First-principles data

crystal & case & theory & remark & result \\
\hline
Ru_4 cluster on α-cristobalite SiO$_{2}$(101) (2.4 OSiMe3/nm², 2.4 OH/nm²) & lowest-energy 3D or upright configuration & r²SCAN+rVV10 & may include a change of the surface itself; an atom lies within the surface & shortest Ru-Ru distance in the cluster 2.23 angstrom; nearest-neighbour distance to surface H 1.97 angstrom; Bader net charge on the supported cluster (positive = electron-deficient) 0.21 e; Hirshfeld net spin population N↑ − N↓ of the cluster 0.1 Bohr magnetons; metal–support adhesion energy of the whole cluster, with the free cluster held in its adsorbed shape (positive if bound) 2.18 eV \\
Ru_3 cluster on the clean m-WO$_{3}$(001) surface & lowest-energy 3D or upright configuration & r²SCAN+rVV10 & an atom lies within the surface & shortest Ru-Ru distance in the cluster 2.33 angstrom; nearest-neighbour distance to surface O 2.00 angstrom; Bader net charge on the supported cluster (positive = electron-deficient) 1.58 e; Hirshfeld net spin population N↑ − N↓ of the cluster 5.7 Bohr magnetons; metal–support adhesion energy of the whole cluster, with the free cluster held in its adsorbed shape (positive if bound) 5.06 eV \\